DFT results

r2SCAN molecular dynamics gives the O PKA in IGZO (layered, ordered Ga/Zn sites, lattice constants b < a < c, 1 Ga + 3 In neighbours, 182 atoms, T = 0 K, PKA direction [-0.05 1 0.05], 39° from the nearest bond direction, impact parameter 0.5 Å on the O atom 3.3 Å along the path, single run with E_PKA = 15.7 eV) (remark: may be off, as a trajectory didn't conserve energy well) a displacement of the primary knock-on atom from its lattice site at 314.46 fs of 4.14 angstrom.